Computed values

According to hybrid DFT (HSE06), tetragonal ordered Mg0.8Zn0.2Se(100) surface (space group #119) (film 8.3 angstroms in thickness) has a calculated band-gap energy of 3.50 eV.
According to DFT-PBEsol, cubic CuInSn(110) surface (space group #216) (film 4.5 angstroms in thickness) (remark: doubtful) has a D(E) averaged from about 0.2 eV below to about 0.2 eV above E_F of 0.366 states/eV per atom.
According to DFT-PBEsol, orthorhombic Al2GaRhSc3Sn2(010) surface (space group #38) (film 6.0 angstroms in thickness) has a γ_surf of 1.20 J/m^2.
At the DFT (r2SCAN) level, the (10-10) surface of Nb4V2Mo3 (space group P-3m1) (7.8 Å film) shows a γ_surf of 2.84 J/m^2.
At the hybrid DFT (HSE06) level, a neutral vacancy on the Se sublattice (site 2 of 4) in monoclinic ordered Cd0.8Zn0.2Se0.8Te0.2 (space group #8) (supercell size: 30 atoms, reference: pure elements) (remark: doubtful: it includes the strain energy of another functional's geometry) shows a defect formation energy of 3.04 eV.
According to DFT (LDA), the (001) surface of Mg6Sn5Bi (space group Immm) (14.5 Å film) has a calculated band-gap energy of 0.00 eV.
According to WC, Cd incorporated on the Ca sublattice in tetragonal Ca2PdSi3Zn4 (space group #115) (substituted fraction x = 1/8) has a D(E) averaged from about 0.4 eV below to about 0.4 eV above E_F of 0.322 states/eV per atom.
According to DFT (r2SCAN), Hf incorporated on the Ti sublattice (site 1 of 3) in rhombohedral Ga2N3Ti5 (space group #166) (doped with 6.67% hafnium) has a D(E) averaged from about 0.4 eV below to about 0.4 eV above E_F of 0.446 states/eV per atom.
At the DFT (r2SCAN) level, a neutral vacancy on the O sublattice in cubic cadmium peroxide (space group #205) (24-atom simulation cell) shows an average outward breathing displacement of the defect's nearest neighbours of -0.521 angstrom and a displacement d_max of the most displaced host atom of 0.521 angstrom.
At the DFT (r2SCAN) level, orthorhombic AgO2Rb(100) surface (space group #63) (film 11.6 angstroms in thickness) shows a CBM depth below vacuum of 3.25 eV.
At the SevenNet-0 (machine-learned potential) level, the (10-10) surface of Pd6AlSn2 (space group P-62m) (18.2 Å film) shows a γ_surf of 1.03 J/m^2.
According to r2SCAN+D3(BJ), hexagonal ordered In0.25Ga0.75Se (space group #186) has a unit-cell parameter a of 3.815 angstrom and a c-axis length of 32.66 angstrom.
At the DFT (LDA) level, a (110)-oriented film of AuCuHfIn (thickness of about 9 Å, with substitution of the outermost Cu by Ag) shows a vacuum work function of 4.69 eV.
At the DFT (LDA) level, P incorporated on the Te sublattice in triclinic AsSn3Te2 (space group #2) (substituted fraction x = 1/12) (remark: doubtful: it includes the strain energy of another functional's geometry) shows an energy of substitution of 0.81 eV.
According to SevenNet-0 (machine-learned potential), orthorhombic Al4Ga3Hf3Tl2 (space group #22) has a formation energy from the elements of -0.16 eV atom⁻¹.
At the DFT-PBEsol level, rhombohedral CIrV2(11-20) surface (space group #160) (film 4.2 angstroms in thickness) shows a calculated band-gap energy of 0.00 eV.
According to DFT-PBEsol, trigonal ordered Sc0.5Al0.5N(11-20) surface (space group #156) (film 8.3 angstroms in thickness) has a γ_surf of 1.59 J/m^2.
At the WC level, a neutral vacancy on the As sublattice in monoclinic ordered AlP0.6As0.4 (space group #5) (supercell size: 30 atoms, reference: pure elements) (remark: doubtful: it includes the strain energy of another functional's geometry) shows a defect formation energy of 4.01 eV.
According to PET-MAD-S 1.6 (machine-learned potential), monoclinic S2SbTe3Y6 (space group #12) has a lowest zone-centre optic mode frequency (negative when imaginary) of 64.62 cm^-1.
According to hybrid DFT (HSE06), rhombohedral AlPd2Sc4(0001) surface (space group #166) (film 22.0 angstroms in thickness) has a vacuum work function of 2.73 eV.
According to r2SCAN+rVV10, hexagonal BiFS(11-20) surface (space group #186) (film 6.0 angstroms in thickness) has a CBM depth below vacuum of 3.26 eV.
According to HSEsol, the (110) surface of Ge4SeTe3 (space group P2/c) (10.4 Å film) (remark: doubtful: the cells may differ in a second way, such as a distortion that only some of them made, so their differences needn't come from the stated change) has a calculated band-gap energy of 1.23 eV.
According to DFT (r2SCAN), monoclinic AsAu2Ba2BiPt2Sb2 (space group #6) has a crystallographic density D_x of 10.47 g/cm³, an average nearest-neighbour interatomic distance of 2.810 angstrom, a unit-cell parameter a of 4.876 angstrom, a lattice constant b of 4.812 angstrom, a c-axis length of 10.73 angstrom and a ∠(a, c) of the conventional cell of 90.47 degrees.
At the DFT-PBEsol level, tetragonal ordered W1.5Mo0.5Cr(101) surface (space group #123) (film 11.6 angstroms in thickness) shows a vacuum work function of 4.26 eV.
According to AM05, Lu incorporated on the Yb sublattice (3-fold site) in orthorhombic CdCu2Yb5 (space group #69) (substituted fraction x = 1/20) (remark: doubtful: it includes the strain energy of another functional's geometry) has an energy of substitution of 0.30 eV.
According to DFT (r2SCAN), cubic Ag26Ge (space group #225) has a unit-cell parameter a of 12.32 angstrom.
At the DFT-PBEsol level, hexagonal LaPRh(11-20) surface (space group #194) (film 8.2 angstroms in thickness) shows a D(E) averaged from about 0.2 eV below to about 0.2 eV above E_F of 0.897 states/eV per atom.
According to r2SCAN+D4, Au incorporated on the Ga sublattice in chalcopyrite silver gallium diselenide (substituted fraction x = 1/8) (remark: doubtful: the moment doesn't fit the electron count, so bands are partly filled on this k-mesh) has a total spin moment per cell of 0.586 Bohr magnetons and a largest local spin magnetic moment μ_spin of 0.065 Bohr magnetons.
According to DD-r2SCANH, orthorhombic BrLuS (space group #59) has a calculated largest energy gap near the Fermi level of 4.642 eV and a calculated occupied-unoccupied gap of 4.642 eV.
According to hybrid DFT (HSE06), the (110) surface of Ca5Mg4Y (space group P4/mmm) (5.5 Å film) has a vacuum work function of 2.84 eV.
At the MS-PBEl level, orthorhombic AlCoTi(001) surface (space group #63) (film 10.0 angstroms in thickness) shows a calculated band-gap energy of 0.00 eV.
At the DFT (r2SCAN) level, the (11-20) surface of ZrTa3Al2C2 (space group P3m1) (6.2 Å film) shows a γ_surf of 2.66 J/m^2.